{"formula": "matlockite-type BaIF", "xc": "r2SCAN+rVV10", "net magnetization [μB/atom]": 0.00}
{"formula": "La2 Re7", "sg": "R-3m", "xc": "DFT (r2SCAN)", "V/N [Å3/atom]": 18.8}
{"formula": "B1 Cu2 Li10 N5", "sg": "P-3m1", "xc": "DFT (r2SCAN)", "net magnetization [μB/atom]": 0.00}
{"formula": "NaCuMn2O6", "sg": "R3", "xc": "r2SCAN+U", "enthalpy of formation [eV/atom]": -1.63}
{"formula": "Ge2SeS", "sg": "R3m", "xc": "r2SCAN+rVV10", "crystallographic density D_x [g/cm^3]": 4.74, "decomposition energy (negative if stable) [meV atom⁻¹]": 22, "cohesive energy (E_coh) [eV/atom]": 3.72}
{"formula": "Ba2 O6 Pu1 Ta1", "sg": "Fm-3m", "xc": "DFT (r2SCAN)", "crystallographic density D_x [g/cm^3]": 8.33, "decomposition energy (negative if stable) [meV atom⁻¹]": 9, "cohesive energy (E_coh) [eV/atom]": 6.54}
{"formula": "Cl3 Cu1 Rb1", "sg": "C2/c", "xc": "DFT (r2SCAN)", "max. atomic moment [Bohr magnetons]": 0.58, "magnetic polarization J [T]": 0.00, "energy of the lowest non-ferromagnetic order relative to the ferromagnetic state [meV per magnetic atom]": -6}
{"formula": "Fe1 O3 Tl1", "sg": "P6_3/mmc", "xc": "hybrid DFT (HSE06)", "calculated smallest valence-to-conduction band separation at the same k-point [eV]": 2.52}
{"formula": "Cl6 Hf1 Ni1", "sg": "R-3", "xc": "r2SCAN+U, quasi-harmonic to first order", "orientation-averaged CLTE at room temperature calculated with r²SCAN+U [×10⁻⁶ K⁻¹]": 21.0, "thermodynamic Grüneisen parameter at room temperature from r2SCAN with a Hubbard U correction": 1.06, "(∂p/∂T)_V (300 K, r2SCAN+U) [MPa/K]": 1.77, "thermal expansion coefficient along the a axis at room temperature (r2SCAN+U) [×10⁻⁶ K⁻¹]": 24.8, "axial thermal expansivity α_b (r²SCAN+U, T = 300 K) [×10⁻⁶ K⁻¹]": 24.8, "α_c (300 K, r²SCAN+U) [×10⁻⁶ K⁻¹]": 13.6}
{"formula": "F6 Mg1 Pb2", "sg": "P2_1/c", "xc": "hybrid DFT (HSE06)", "enthalpy of formation [eV/atom]": -2.81}
{"formula": "Al3 B1 O6", "sg": "P-1", "xc": "hybrid DFT (HSE06)", "enthalpy of formation [eV/atom]": -2.92}
{"formula": "I4 Mo1 S4 W3", "sg": "R3m", "xc": "DFT (r2SCAN)", "V/N [Å3/atom]": 23.8}
{"formula": "Na2PdH3", "sg": "Cmmm", "xc": "r2SCANh", "enthalpy of formation [eV/atom]": -0.32}
{"formula": "Li2 O5 Pb2", "sg": "P2_1/m", "xc": "DFT (PBE)", "calculated smallest valence-to-conduction band separation at the same k-point [eV]": 0.85}
{"formula": "UVC2", "sg": "Pnma", "xc": "r2SCAN+rVV10", "V/N [Å3/atom]": 11.8}
{"formula": "F3 Ge2 Li7 O6", "sg": "Cmc2_1", "xc": "an optimally tuned hybrid (PBE-based, with a spin-orbit correction)", "min. direct gap minus E_g (optimally tuned hybrid DFT) [eV]": 0.07}